| Compound | Symmetry | Method | Intensity reflection coefficient at 450 nm [%] | Intensity reflection coefficient at 550 nm [%] | Intensity reflection coefficient at 633 nm [%] | Intensity reflection coefficient at 650 nm [%] |
|---|---|---|---|---|---|---|
| tetragonal MgFe₂P₂ | I4/mmm | r2SCAN | 38 | 44 | 46 | 48 |
| orthorhombic ordered Hf₀.₅Zr₀.₅AsSe | Imm2 | r2SCAN | 42 | 43 | 44 | 44 |
| tetragonal Mg₄InBi | P4/mmm | r2SCAN | 60 | 58 | 53 | 52 |
| tetragonal TiIrPtAl | I-4m2 | r2SCAN | 54 | 51 | 51 | 50 |
| monoclinic In₆Ga₂Bi | C2/m | r2SCAN | 85 | 85 | 84 | 83 |
| rhombohedral SrPt₂Ga | R-3m | r2SCAN | 50 | 57 | 61 | 62 |
| tetragonal ZrCu₄Zn₄ | I4/mmm | r2SCAN | 57 | 61 | 62 | 61 |
| cubic PrBe₁₃ | Fm-3c | r2SCAN | 42 | 45 | 46 | 46 |
| Ti6Sn2S | P-62m | r2SCAN | 51 | 49 | 58 | 59 |
| BiRh2Se2 | P21/m | r2SCAN | 46 | 53 | 52 | 53 |
| antiperovskite Y₃InC | - | r2SCAN | 53 | 44 | 45 | 45 |
| CaCuAlGe2 | I-4m2 | r2SCAN | 53 | 49 | 47 | 47 |
| cubic Zr₃TaC₄ | Pm-3m | r2SCAN | 40 | 39 | 36 | 35 |
| V2FeNi9 | P4/mmm | r2SCAN | 69 | 69 | 69 | 68 |
| monoclinic Nb₂V₃P₂ | C2/m | r2SCAN | 52 | 53 | 57 | 58 |
| tetragonal SrPdAgSb₂ | I-4m2 | r2SCAN+rVV10 | 47 | 43 | 44 | 44 |
| Y6ZnTe3Se2 | C2/m | r2SCAN+rVV10 | 25 | 29 | 33 | 33 |
| tetragonal Ru₂AlP | P4/mmm | r2SCAN | 51 | 41 | 38 | 38 |
| orthorhombic CaAg₁₀Al₂ | Fmmm | r2SCAN | 72 | 78 | 80 | 80 |
| monoclinic PtZn₂Ga | C2/m | r2SCAN | 54 | 52 | 51 | 51 |
| monoclinic Ge₂SbO₆ | C2/c | r2SCAN | 13 | 10 | 7 | 7 |
| orthorhombic Cu₃Au₂Ga | Cmmm | r2SCAN | 54 | 62 | 80 | 81 |
| rhombohedral RuPt₂Sn₄ | R-3m | r2SCAN | 54 | 50 | 50 | 50 |
| tetragonal Sr₂Pt₄In₃Ge | P-4m2 | r2SCAN | 51 | 63 | 67 | 66 |